Calculated properties

r2SCAN+rVV10//rev-vdW-DF2 run on Hf(NH3)Cl3(ads) → Hf(NH2)Cl3(ads) + H(ads) on HfN(100) with mixed Hf/N termination (remark: the same calculation in rev-vdW-DF2 missed its lab check; the barrier may be too low, as DFT didn't follow the whole path) finished: activation barrier from the adsorbed reactant = 0.23 eV
DFT-HSE06 run on gallium nitride, V_Ga–Be_Ga pair, total magnetic moment 2 μB for q = -2 and 1 μB for q = -3 (remark: the pair isn't bound at some charges; such values missed their lab check) finished: emission width at 0 K (hole capture at charge -3) = 0.34 eV
PBEsol (partly with r2SCAN force constants) + T-matrix and Boltzmann transport run on cubic boron arsenide, point defect Cl_i, q = +1, no scattering by free electrons or holes (remark: the same calculation in r2SCAN missed its lab check on dopants that give free carriers; from a small supercell, whose images affect the defect strongly; rough, as an atom is too loosely held to be harmonic) finished: lattice thermal conductivity at 300 K (1e17 defects/cm³) = 1230 W/(m K), lattice thermal conductivity at 300 K (1e18 defects/cm³) = 1070 W/(m K), lattice thermal conductivity at 300 K (1e19 defects/cm³) = 519 W/(m K), lattice thermal conductivity at 300 K (1e20 defects/cm³) = 146 W/(m K), lattice thermal conductivity at 300 K (1e21 defects/cm³) = 51.0 W/(m K)
LAK on r2SCAN geometries run on amorphous InGaO_x (In/Ga = 1/1), O atom (bonded to 1 In and 2 Ga; to 2 In and 2 Ga without the defect; 1.93 Å from the defect) at an O vacancy (charge +2; the missing O was bonded to 3 In and 1 Ga; nearest metals In at 2.4 Å, In at 2.4 Å, Ga at 2.5 Å, In at 2.6 Å and Ga at 3.1 Å) (remark: such values missed their lab check; a learned potential made the glass; includes a lasting rearrangement of the glass) finished: quadrupole coupling C_Q of ¹⁷O = 4.12 MHz
DFT-r2SCAN run on single hydrogen atom at an oxygen vacancy site in amorphous In-Sn-Zn oxide, cation ratio In:Sn:Zn = 3:1:2, mean across sites (remark: a learned potential made the glass; not checked against measurements; leaves out levels buried in the valence band, so may be too shallow; some of its traps are shallow in r2SCAN, and may ionise in a larger cell) finished: filled Kohn-Sham defect level relative to the conduction band minimum (charge -1) = 0.08 eV
PBEsol + non-self-consistent spin-orbit coupling on rescaled r2SCAN geometries run on platinum dialuminide [#225], free-standing [110] NW (diameter 0.46 nm), longitudinal transport at 300 K, one 4-atom Al3Pt unit per period (remark: not checked against measurements) finished: ballistic conductance = 3.84 G₀, ballistic conductance per cross-sectional area = 1.81 ×10¹⁵ S/m², ratio to the bulk's ballistic conductance per area = 2.12, ratio to the bulk's conductivity (at the same constant relaxation time) = 1.56
r2SCAN ΔSCF run on amorphous 1:1:4 indium-gallium-zinc oxide, In atom (neighbours O at 2.08, 2.08, 2.10, 2.22 and 2.38 Å; nearest metal Zn at 3.00 Å; 2.56 Å from the defect) at an O vacancy (charge +2; the missing O was bonded to 1 In, 1 Ga and 2 Zn; nearest metals Zn at 2.1 Å, Zn at 2.3 Å, Ga at 2.3 Å, In at 2.6 Å and Ga at 2.9 Å) (remark: not checked against measurements; a learned potential made the glass; without the cell's charged background, about 0.2 eV higher per unit of positive charge) finished: core-level In 3d binding-energy shift (relative to its element's mean in the defect-free film) = 0.58 eV
harmonic transition-state theory on RPBE//rev-vdW-DF2 run on the reaction SiF* → F* + Si* on Si-terminated tetragonal WSi2(112) precovered with 16.9 Si per nm², 1.24 nm² cell (remark: the surface itself rearranges; the layer rearranges into a lower form than its reference; the layer has a lower arrangement that the search missed; counts from the reactant's rearranged layer) finished: log10 of the forward rate constant in s⁻¹ (200 °C) = -3.2, log10 of the forward rate constant in s⁻¹ (300 °C) = -0.4, log10 of the forward rate constant in s⁻¹ (400 °C) = 1.5
HISS run on silicon substituted for carbon near the interface of Al2O3 with the (0001) face of 4H-SiC, 0.5 Å into the 4H-SiC from interface 2, the C face, (000-1), of 4H-SiC against Al2O3, at a site bonded to 1 O + 3 Si, Fermi level at the VBM of 4H-SiC, against Si and graphite (remark: one site in one model; involves a charge that breaks a bond of the interface's own; not converged with the cell's size; not checked against measurements) finished: formation energy (charge -1) = 3.31 eV
r2SCAN+rVV10 run on Ti monomer on Au(100) (remark: the adatom is metastable, as it's lower once it enters or rearranges the surface; functionals disagree on its spin) finished: distance to the nearest Au atom (at its lowest site) = 2.59 Å, height above the clean surface's outermost atom (at its lowest site) = 1.36 Å, Bader charge (at its lowest site) = 1.35 e, magnitude of its Hirshfeld spin moment (at its lowest site) = 1.49 μB
DD-r2SCAN run on alpha-Al2O3 [R-3c], Mg on Al's site next to Mg on Al's site, in its lowest form at each charge (remark: the supercell may bias an open shell's anisotropy; not checked against measurements) finished: lowest principal value of the elastic dipole (positive if it expands the crystal) (charge 0) = 9.5 eV, middle principal value of the elastic dipole (positive if it expands the crystal) (charge 0) = 20.1 eV, highest principal value of the elastic dipole (positive if it expands the crystal) (charge 0) = 22.9 eV
DFT-r2SCAN run on Ga2O3 in the amorphous phase, O atom (bonded to 3 Ga; 3.32 Å from the defect) at an O vacancy (charge +2; the missing O was bonded to 3 Ga; nearest metals Ga at 1.9 Å, Ga at 2.1 Å, Ga at 2.4 Å, Ga at 3.5 Å and Ga at 3.5 Å) (remark: such values missed their lab check; a learned potential made the glass) finished: quadrupole coupling C_Q of ¹⁷O = 5.29 MHz, field-gradient asymmetry η = 0.49
DFT-HSE06 run on paratellurite (tellurium dioxide), substitutional gold on the tellurium site (remark: a further charge may be stable) finished: highest stable charge = 1 e
DFT-PBEsol run on otherwise H-passivated Si(001)-(2×1) surface, band of the symmetric C-H stretch of CH3 bonded to Si (one mode per cell) at the reacting site after the step SiH3CH3(g) → SiH3* + CH3* (at the two atoms of one dimer (bare Si and bare Si)), simulation cell of 2.4 nm² (remark: not checked against measurements; the product may have lower forms) finished: infrared intensity (per cell, field normal to the surface) = 1.1 km/mol
harmonic transition-state theory on optB88-vdW//rev-vdW-DF2 run on dissociation of adsorbed RuH2(PF3)4 into RuH(PF3)4* and H* on Al-terminated RuAl(100) bearing 4.3 C2H5 per nm², A = 1.61 nm² (remark: the same calculation in rev-vdW-DF2 missed its lab check on clean surfaces' barriers; an adsorbed state may be short-lived; only a state on top of the layer, and a chemisorbed one may have been missed; the program warned about an electronic state; may be too fast, as any rise to the separated fragments isn't counted) finished: log10 of the forward rate constant in s⁻¹ (200 °C) = 0.9, log10 of the forward rate constant in s⁻¹ (300 °C) = 3.0, log10 of the forward rate constant in s⁻¹ (400 °C) = 4.4
r2SCAN+rVV10 run on bare ZrO2(001) (monoclinic, rearranged, 11.2 HF adsorbed per nm²), cell area 1.07 nm² (remark: a rebuilt layer, which a real surface needn't reach) finished: number of broken back bonds in the cell = 4
r2SCAN+rVV10 run on bare Cu(111), reaction Cl* + SiH3* → SiH3Cl (ligand's removal by a reducing agent's fragment; following SiH3Cl → SiH3* + Cl*; the grafted Si is bonded to three Cu of the surface), 0.88 nm² cell (remark: not checked against measurements; a higher saddle may lie on the way; a lower path may exist) finished: overall barrier (largest rise from any state to a later one, desorption included) = 1.35 eV
DFT-PBEsol run on wz-ZnS with a cation-site Ca concentration of 8.33%, σ = 0, Zn44Ca4S48 SQS (one configuration), homogeneous P reversal, wurtzite → h-BN-like → inverted wurtzite (remark: the same calculation in r2SCAN+rVV10 missed its lab check; real films switch at far lower fields) finished: intrinsic coercive field from the path's steepest slope (forward) = 32.1 MV/cm, intrinsic coercive field from the path's steepest slope (backward) = 32.2 MV/cm
DFT-PBEsol run on indium phosphide, point defect K_i, in the lowest-energy configuration along its migration path (remark: the same calculation in r2SCAN missed its lab check) finished: isotropic principal value of the elastic dipole (positive if it expands the crystal) (charge +1, Fermi level at the valence band top) = 10.7 eV
HSE06 (partly with r2SCAN force constants) + T-matrix and Boltzmann transport run on bixbyite In2O3 [Ia-3], interstitial Ni, charge +2, 2 unpaired electrons, no free-carrier scattering, 1e20 defects/cm³ (remark: the same calculation in r2SCAN missed its lab check on dopants that give free carriers; the defect's scattering is probably a little low; leaves out scattering by the defect's spin or reorientation) finished: lattice thermal conductivity at 300 K (with only the defect's force-constant change, as if it had no mass) = 11.1 W/(m K)
PBE0-D3(BJ) on r2SCAN+rVV10 geometries run on Y2Si2O7 glass, reaction Y-O + NH3 → Y-NH2 + H-O of one molecule with one Y-O bond, at a representative 2.3 Å Y–O bond, with the attacked Y coordinated by 7 O, and the leaving O by 1 Si and 3 Y at 98°, 105° and 129° to that bond (remark: the same calculation in r2SCAN+rVV10 missed its lab check on reaction energies; a learned potential made the glass; other bonds change too; the search is unsure in glasses with a metal; the attacked bond doesn't fully break) finished: reaction energy (from the free gas and the empty glass, negative if favourable) = 1.96 eV
HSE06 ΔSCF run on amorphous HfO2 on amorphous InGaZn4O7, Zn atom (bonded to 3 O at 1.95 to 2.10 Å and 2 F at 2.07 to 2.17 Å; bonded to the added F; 1.1 Å into the amorphous InGaZn4O7 from the interface) at an O vacancy with added 2 F (charge 0; 1.3 Å into the amorphous InGaZn4O7 from the interface) in a stack (remark: atoms' shifts narrowly missed their lab check; one small model of the interface) finished: core-level Zn 2p binding-energy shift (relative to the same atom without the defect) = 0.43 eV
PBEsol on r2SCAN geometries run on titanium nitride [#225], vacancy-mediated migration of lanthanum, Ti-site substitutional–vacancy pair, vacancy also on the Ti site (remark: not checked against measurements) finished: solute-vacancy binding energy (positive if they attract) = 0.22 eV
DFT (LDA) run on polar o-ZrO2 co-doped with cation-site Al (6.25%) and anion-site H (3.12%), 0 GPa, Zr30Al2O62H2 quasirandom supercell, single configuration, single domain, 1-axis on the long axis, 3-axis on the polarization vector as defined from cubic fluorite (remark: not checked against measurements) finished: elastic constant C44 = 85 GPa, elastic constant C55 = 78 GPa, elastic constant C66 = 118 GPa
LDA on r2SCAN+rVV10 geometries run on 6-cation-layer unsupported (101) slab of anatase TiO2 (space group I41/amd), 2×1 cell, bare, 2 Gd_Ti + 1 V_O per 39 Å² cell, dopants in the second cation layer (remark: not checked against measurements) finished: solution energy (taking up bixbyite Gd2O3 and giving off rutile TiO2) = 0.874 eV per Gd, change on doping in the vacuum-level step (face near the dopants minus far face) = -0.46 eV
DFT-r2SCAN run on monoclinic HfO2 [P21/c], Ca on Hf's site next to a vacancy of O, on the O site with 3 Hf neighbours at a mean 2.08 Å, net spin 1 μB at charge -1 and 0 μB at charge -2, in a metastable form at charge -2 (remark: such values missed their lab check) finished: relaxation energy (charge -1, from the geometry of charge -2) = 0.87 eV, Huang Rhys factor (charge -1, from the geometry of charge -2) = 25, effective phonon energy (charge -1, along the -1/-2 configuration coordinate) = 28 meV, relaxation energy (charge -2, from the geometry of charge -1) = 0.78 eV, Huang Rhys factor (charge -2, from the geometry of charge -1) = 23, effective phonon energy (charge -2, along the -1/-2 configuration coordinate) = 26 meV
r2SCAN-D4/SMD//B3LYP-D4 run on Si–O bond scission in Si(CH3)(OH)2-OH, a molecular model of low-k organosilicate glass, via acidic hydrolysis with H3O⁺ in water, 3 additional explicit H₂O, etchant at 1 mol L⁻¹, associative reaction path (remark: this method missed its lab check; probably too high, as the hydronium must stay beside the bond) finished: Gibbs energy of the reactant complex relative to the separated reactants (25 °C) = 17.2 kJ/mol, Gibbs energy of the intermediate relative to the separated reactants (adduct, 25 °C) = 75.1 kJ/mol, Gibbs energy of the product complex relative to the separated reactants (25 °C) = 20.9 kJ/mol
G0W0@ωB97X-D3(BJ)//ωB97X-D3(BJ) run on gaseous SiCl3(NHtBu), name: (tert-butylamino)trichlorosilane (remark: not checked against measurements) finished: binding energy of occupied level 17 (counted from the highest, with levels of like energy grouped) = 22.7 eV, binding energy of occupied level 18 (counted from the highest, with levels of like energy grouped) = 24.8 eV, binding energy of occupied level 19 (counted from the highest, with levels of like energy grouped) = 25.2 eV, binding energy of occupied level 20 (counted from the highest, with levels of like energy grouped) = 26.2 eV, binding energy of occupied level 21 (counted from the highest, with levels of like energy grouped) = 28.3 eV
ωB97M-V without VV10//ωB97X-D3(BJ) run on gaseous ScCl2(OSiMe3), name: dichloro(trimethylsiloxo)scandium finished: dipole moment = 3.05 D
LAK on r2SCAN geometries run on amorphous 2:3:1 indium-gallium-zinc oxide, O atom (bonded to 2 Ga and 1 Zn at 1.84 to 1.90 Å), defect-free quenched configuration #5 (remark: such values missed their lab check; a learned potential made the glass) finished: quadrupole coupling C_Q of ¹⁷O = 5.10 MHz
rev-vdW-DF2 run on surface reaction H2O_ads → OH_ads + H_ads on Ru(10-15) with 5.9 × 10¹⁴ cm⁻² of preadsorbed C2H5, A = 1.35 nm² (remark: this method missed its lab check on clean surfaces' barriers; the layer has a lower arrangement that the search missed; the search may have missed a lower arrangement of the layer; any barrier to entering the layer is left out) finished: energy of the transition state relative to the gas-phase reactant = 0.28 eV
r2SCAN+rVV10 run on rock salt Zn0.67Mg0.33O with Se on 2.08% of the anion sites, stress-free, one quasi-random Zn32Mg16O47Se cell finished: effective coordination number of Zn = 5.8, mean bond length of Zn = 2.134 Å, effective coordination number of Mg = 6.0, mean bond length of Mg = 2.109 Å, effective coordination number of O = 5.9, mean bond length of O = 2.122 Å